{"compound": "cubic rubidium calcium bromide", "method": "SevenNet-0 (machine-learned potential)", "formation energy per atom [eV atom⁻¹]": -2.05}
{"compound": "FeCoNi", "space_group": "Imm2", "method": "GGA-PBE", "remark": "doubtful: it includes the strain energy of another functional's geometry", "formation energy per atom [eV atom⁻¹]": 0.01}
{"compound": "CuRu3Al2", "space_group": "P-3m1", "method": "LDA", "remark": "doubtful: it includes the strain energy of another functional's geometry", "formation energy per atom [eV atom⁻¹]": -0.23}
{"compound": "TaSbO5", "space_group": "I4mm", "method": "PW91", "remark": "doubtful: it includes the strain energy of another functional's geometry", "formation energy per atom [eV atom⁻¹]": -1.92}
{"compound": "ZnSnO2", "space_group": "I4mm", "method": "LAK", "remark": "doubtful: it includes the strain energy of another functional's geometry", "formation energy per atom [eV atom⁻¹]": -1.57}
{"compound": "Sn8SSe7", "space_group": "Pm", "method": "rev-vdW-DF2", "formation energy per atom [eV atom⁻¹]": -0.49}
{"compound": "Pb2BiTaO6", "space_group": "I4/m", "method": "GGA-PBE", "remark": "doubtful: it includes the strain energy of another functional's geometry", "formation energy per atom [eV atom⁻¹]": -1.70}
{"compound": "AsSbSTe2", "system": "atomically thin sheet", "method": "GGA-PBEsol", "formation energy per atom [eV atom⁻¹]": -0.09}
{"compound": "Sc5B2N7", "space_group": "R3m", "method": "PET-OMat-S (machine-learned potential)", "formation energy per atom [eV atom⁻¹]": -1.02}
{"compound": "CoNiCuAl3", "space_group": "P3m1", "method": "MACE-MPA-0 (machine-learned potential)", "formation energy per atom [eV atom⁻¹]": -0.49}
{"compound": "AlTaO4 (aluminum tantalate)", "space_group": "P-4m2", "method": "r²SCAN", "remark": "doubtful: it includes the strain energy of another functional's geometry", "formation energy per atom [eV atom⁻¹]": -3.01}
{"compound": "HfVS4", "space_group": "P-3m1", "method": "PBE+D3(BJ)", "formation energy per atom [eV atom⁻¹]": -1.26}